antipolar orthorhombic (Pbca) HfO2, clamped to the polar phase's (001) plane at +3% biaxial strain, in its own lowest orientation / r²SCAN+rVV10 / effective coordination number of Hf: 6.8 / mean bond length of Hf: 2.156 Å / effective coordination number of O: 3.4 / mean bond length of O: 2.153 Å